Simulation summary

With hybrid DFT (HSE06), we obtain for iridium incorporated on the hafnium sublattice in m-HfO₂ (N↑ − N↓ equivalent to 0 μB at q = -1 and 1 μB at q = -2) (remark: a lower electronic state was found; one charge is never the lowest (negative U); the carrier changes its orbital on the way; one vibration describes it poorly; from an extrapolated curve; such barriers missed their lab check, and real ones can be far lower) a nonradiative electron capture barrier in the Marcus approximation, charge state -1 before capture of 0.24 eV.

Calculations on wurtzite Al₀.₇₅Sc₀.₂₅N alloyed with La at 16.7% of the cation sites ((0001) thin film under +3% biaxial strain, one quasirandom Al₂₈Sc₁₂La₈N₄₈ supercell) with DFT-PBEsol (remark: not checked against measurements) yield an a lattice parameter of 3.468 Å and a c of 4.977 Å.

Calculations on the gas-phase dissociation WMe3 → WMe2 + CH3 with PBE0-D3(BJ)//ωB97X-D3(BJ) (remark: not checked against measurements) yield a bond dissociation energy (BDE) at 0 K of 2.95 eV.

With DFT (r2SCAN), we obtain for an O atom (neighbours Ga at 1.89 Å (which has 4 O), Zn at 2.17 Å (4 O), In at 2.18 Å (5 O), In at 2.32 Å (5 O); 2.42 Å from the defect) at an O vacancy (charge +2; the missing O was bonded to 2 In, 1 Ga and 1 Zn; nearest metals Zn at 1.9 Å, In at 2.3 Å, In at 2.5 Å, Ga at 2.5 Å and Ga at 3.6 Å) in a-InGaZnO (In:Ga:Zn = 10:1:1) (remark: not checked against measurements; a learned potential made the glass; without the cell's charged background, about 0.2 eV higher per unit of positive charge; with the core hole its sign may differ) an initial-state contribution to the O 1s binding energy shift from the average over O atoms in the defect-free film of 0.68 eV and an initial-state oxygen 1s core-electron binding energy minus that of the same atom without the defect of 0.58 eV.

With LAK on r²SCAN geometries, we obtain for an O atom (bonded to 2 In and 1 Zn; 2.87 Å from the defect) at an O vacancy holding one H (charge +1; as H on metal; the missing O was bonded to 1 In, 1 Ga and 2 Zn; nearest metals Ga at 1.9 Å, Zn at 2.4 Å, Zn at 2.5 Å, In at 2.8 Å and Ga at 3.3 Å) in amorphous InGaZnO₄ quenched at 270 K/ps (remark: such values missed their lab check; a learned potential made the glass) a ¹⁷O quadrupole coupling C_Q (eQV_zz/h) of 3.92 MHz.

With CCSD(T)//ωB97X-D3(BJ), we obtain for the gas-phase dissociative electron attachment e⁻ + Si(SiMe3)F2 → Si(SiMe3)F⁻ + F (remark: not checked against measurements) a thermochemical threshold E_th(0 K) of 4.42 eV.

Calculations on adsorbed NH₃ on the Mo–Si-terminated t-MoSi₂(110) surface (t = tetragonal) with rev-vdW-DF2 yield a change in zero-point vibrational energy (ZPVE) upon adsorption of 0.11 eV, a total net Bader charge summed over the adsorbate atoms of 0.08 e, a Δφ on adsorption at 1.25 nm² per adsorbate of -0.64 eV and an ω_max of the adsorbate (harmonic) of 3443 cm-1.

Calculations on the initial uptake of bis(tert-butylimido)bis(dimethylamido)molybdenum with no inhibitor on amorphous MoO3 with 4.1 OH per nm² (a model of molybdenum's native oxide) versus amorphous SiO2 with 4.1 OH per nm² (precursor at 10 Pa) with transition-state theory on HSE06-D3(BJ)//r²SCAN+rVV10 (no better than guessing on published processes) (remark: r2SCAN+rVV10 missed its lab check on sticking probabilities; first steps on ideal surfaces, not a film's selectivity; one patch of a glass that a learned potential made; the slab has a lower form; this approach missed its lab check on selectivity; uptake on SiO2 may be too high; uptake on oxidised Mo may be too high) yield a log10 of the uptake rate on oxidised Mo over that on SiO₂ at 150 °C of 0.0, a log10 of the uptake rate on oxidised Mo over that on SiO₂ at 250 °C of 0.0 and a log10 of the uptake rate on oxidised Mo over that on SiO₂ at 350 °C of 0.0.

With r²SCAN on r²SCAN+rVV10 geometries, we obtain for a surface Ga atom (bonded to 3 O, and to Cl of the adsorbate; 0.1 Å below the adsorbate-free surface's top heavy atom; one of 2 alike) beside the adsorbed product of the step MoO2Cl2 → MoO2Cl* + Cl* on clean β-Ga₂O₃(010) surface (θ = 0.73 nm⁻²) (remark: the surface is metastable, as it has a lower form; the product may have lower forms) a Bader charge on Ga in the ground state of 1.82 e, a q_Bader(Ga) with the core hole (hole charge included) of 2.17 e and a CLS_max − CLS_min for Ga 2p3/2 over like atoms (initial state) of 0.29 eV.

With r²SCAN+rVV10, we obtain for scandium-doped ZrO₂ in the polar Pca2_1 phase, Sc on 6.25% of cation sites with compensating V_O on 1.56% of O sites (single-domain (001) epitaxial film at -3% in-plane biaxial strain, single Zr₃₀Sc₂O₆₃ SQS, 1 ∥ long axis, 3 ∥ polarization defined relative to the fluorite phase) (remark: not checked against measurements) an elastic stiffness C44 of 84 GPa, an elastic stiffness C55 of 96 GPa and an elastic stiffness C66 of 139 GPa.

Calculations on Si on C's site next to interstitial H in C in Fd-3m (charge -1, atom: C with 3 C at 1.49 to 1.54 Å and 1 Si at 1.74 Å, 1.7 Å from the defect) with r²SCAN ΔSCF (remark: such values missed their lab check) yield an E_B(C 1s) − E_B(C 1s, perfect crystal) of -2.66 eV, an initial-state contribution to the C 1s core-level shift relative to the perfect crystal of -2.65 eV and a final-state term of the C 1s CLS (referenced to the defect-free bulk) of -0.01 eV.

With rev-vdW-DF2, we obtain for the dissociation step *SiCl₂(CH₃)₂ → *SiCl₂CH₃ + *CH₃ on the (110) facet of W (remark: not checked against measurements) a ΔE of reaction with adsorbates at infinite separation of -1.59 eV.

Calculations on interstitial B at the coincidence interface of NiAl(110) with Ru(0001) (one solute atom per 0.93 nm², matched at 8:15 surface cells, rotated by 30°, Ru strained by -0.2% and -2.2%) with DFT (r2SCAN) (remark: this method missed its lab check; an idealized interface, with no sites tried inside the Ru; the conductor would break within itself first) yield a Rice-Wang embrittlement energy per solute atom, signed negative for embrittlers and positive for cohesion enhancers, solute ending up on the NiAl fracture surface of 0.81 eV and a W_sep(segregated) − W_sep(clean) per unit area, solute on the NiAl fracture surface of 0.14 J/m2.

Calculations on the gas-phase electron-impact dissociative ionization BH₂Br + e⁻ → Br⁺ + BH₂ + 2e⁻ with B2GP-PLYP-D3(BJ)//ωB97X-D3(BJ) (remark: not checked against measurements) yield a thermochemical threshold E_th(0 K) of 16.14 eV.

With RPBE//rev-vdW-DF2, we obtain for the CHCHCHCHC(C)O adsorbate on Ir(211) (remark: the same calculation in rev-vdW-DF2 missed its lab check) a formation energy (gas-phase references: CH₄, H₂O, H₂) of 7.69 eV.

With LAK on r²SCAN geometries, we obtain for a Ga atom (bonded to 4 O; 2.48 Å from the defect) at interstitial H (charge +1; as a hydroxyl; nearest metals Ga at 2.5 Å, Zn at 2.6 Å, In at 2.7 Å, Zn at 2.8 Å and In at 3.0 Å) in a-InGaZnO (In:Ga:Zn = 2:1:1) (remark: such values missed their lab check; a learned potential made the glass; includes a lasting rearrangement of the glass) a ⁷¹Ga quadrupolar coupling constant C_Q of 16.9 MHz.